With HSE06 on r2SCAN geometries, we obtain for an In atom (bonded to 4 O at 1.99 to 2.14 Å) in amorphous InGaZnO4 of low density (5.24 g/cm³) (defect-free, quenched sample 3) (remark: such values missed their lab check, which had only other elements; a learned potential made the glass) a ¹¹⁵In quadrupolar coupling constant C_Q of -316 MHz.